First-principles data

TbNiGe3 [Cmmm, no. 65] / r²SCAN / shortest Ni–Ge bond length 2.28 angstrom / shortest Tb–Ge bond length 3.06 angstrom
ScRuPdAl [P4mm] / r²SCAN / shortest Ru–Al bond length 2.60 angstrom / shortest Pd–Al bond length 2.70 angstrom / shortest Sc–Ru bond length 2.73 angstrom
AgCuO2 [Pmmm] / r²SCAN / density 6.62 g cm⁻³
CsSrSmBr6 [P-31c, no. 163] / r2SCAN+rVV10 shifted to the HSE06 gap (remark: 4f levels left out) / energy at which direct absorption first reaches 1 per micrometre 5.81 eV / calculated excess of the optical onset over the energy gap 0.02 eV / energy at which direct absorption first reaches 10 per micrometre 5.85 eV / direct-transition absorption coefficient α(589 nm) 0.00 per μm / maximum theoretical PV efficiency for a 0.5-micrometer-thick absorber (direct absorption only) 0.0 %